Calculated properties

Formula	Space group	Case	Functional	Remark	¹⁷O HFC principal value Aii (lowest in magnitude) [MHz]	¹⁷O principal hyperfine coupling constant (middle by magnitude) [MHz]	¹⁷O A-tensor eigenvalue of largest magnitude [MHz]	Core spin-polarisation contribution to A_iso(¹⁷O) [MHz]
monoclinic ZrO2	P21/c	La on Zr's site next to Nb on Zr's site, charge -1, spin 1/2, about C1 symmetry, nucleus: O with 1 Nb at 2.04 Å and 2 Zr at 2.10 to 2.14 Å, 2.04 Å from the atom with the most spin	HSE06	-	-4.13	5.93	7.99	0.96
magnesium oxide	-	Ga-N pair (Ga_Mg–N_O), charge +1, spin 1/2, about C2v symmetry, nucleus: O with 6 Mg at 2.08 to 2.12 Å, 3.01 Å from the atom with the most spin, mean of 2 alike	HSE06	-	1.20	1.52	1.61	-0.15
sapphire (alumina)	-	Si-Si pair (Si_Al–Si_Al), charge +1, spin 1/2, about C1 symmetry, nucleus: O with 1 Si at 1.73 Å and 3 Al at 1.89 to 2.07 Å, 1.73 Å from the atom with the most spin	HSE06	this charge is never the stable one	-84.5	-85.0	-109	4.58
monoclinic hafnium oxide	P21/c	La-Li pair (La_Hf–Li_i), charge +2, spin 1, about C1 symmetry, nucleus: O with 1 Li at 2.03 Å, 2 Hf at 2.08 to 2.30 Å, 1 O at 2.22 Å and 1 La at 2.38 Å, with the most spin	HSE06	-	8.07	8.19	-119	36.2
antiferrodistortive strontium titanate	-	Ni incorporated on the Ti sublattice (Ni_Ti), charge -1, spin 1/2, about C1 symmetry, nucleus: O with 1 Ni at 1.90 Å, 1 Ti at 1.99 Å and 4 Sr at 2.65 to 2.77 Å, 1.9 Å from the atom with the most spin	HSE06	some of the distortion may be the host's own	-1.09	-12.8	-13.1	-4.72
HZO	Pc	La-N pair (La_Zr–N_O), polar orthorhombic phase, Hf and Zr in alternate (001) planes, charge +1, spin 1/2, on the O site with 2 Hf and 2 Zr at a mean 2.19 Å, about C1 symmetry, nucleus: O with 2 Zr at 2.12 to 2.27 Å and 2 Hf at 2.13 to 2.36 Å, 2.67 Å from the atom with the most spin	HSE06	-	-0.12	-0.20	-7.89	1.85
rutile GeO2	P42/mnm	Hg on Ge's site, charge -1, spin 1/2, about D2h symmetry, nucleus: O with 2 Ge at 1.83 to 1.85 Å and 1 Hg at 2.09 Å, 2.09 Å from the atom with the most spin, mean of 4 alike	HSE06	-	-31.6	-32.2	-117	23.4
hafnium silicate	I41/amd	La-vacancy pair (La_Hf–Vac_O), charge 0, spin 1/2, about Cs symmetry, nucleus: O with 1 Si at 1.62 Å and 2 Hf at 2.13 to 2.29 Å, 1.62 Å from the atom with the most spin, mean of 2 alike	HSE06	this charge is never the stable one	-22.3	-22.9	-52.9	7.73
beta-Ga2O3	C2/m	Al on Ga's site next to Li on Ga's site, charge -1, spin 1/2, on the Ga site with 4 O at a mean 1.84 Å and the Ga site with 6 O at a mean 2.00 Å, about C1 symmetry, nucleus: O with 2 Ga at 1.78 to 1.84 Å and 1 Li at 1.83 Å, 2.94 Å from the atom with the most spin	HSE06	-	0.29	0.36	-9.54	2.54
cubic yttrium oxide	-	F-N pair (F_O–N_O), charge +1, spin 1/2, about C1 symmetry, nucleus: O with 4 Y at 2.26 to 2.30 Å, 2.95 Å from the atom with the most spin	HSE06	-	-0.68	-0.77	-11.9	2.88
rutile SnO2	P42/mnm	Cd on Sn's site, charge +1, spin 3/2, about C1 symmetry, nucleus: O with 2 Sn at 2.12 to 2.13 Å and 1 Cd at 2.31 Å, with the most spin, mean of 2 alike	HSE06	-	26.8	27.4	-101	36.6
α-quartz silica	P3221	Ge-S pair (Ge_Si–S_O), charge -1, spin 1/2, about C1 symmetry, nucleus: O with 1 Si at 1.58 Å and 1 Ge at 1.82 Å, 1.82 Å from the atom with the most spin	HSE06	a lower, rearranged state exists	-26.3	-26.5	-33.4	0.84
zirconium silicate	I41/amd	H-H pair (H_i–H_i), charge +1, spin 1/2, about C1 symmetry, nucleus: O with 1 Si at 1.61 Å and 2 Zr at 2.17 to 2.20 Å, 2.17 Å from the atom with the most spin	HSE06	this charge is never the stable one	-0.19	7.50	8.06	1.21
hexagonal lanthanum oxide	-	Y incorporated on the La sublattice (Y_La), charge +1, spin 1/2, about C1 symmetry, nucleus: O with 1 Y at 2.26 Å and 3 La at 2.38 to 2.49 Å, 3.01 Å from the atom with the most spin	HSE06	-	1.68	1.76	-15.2	4.71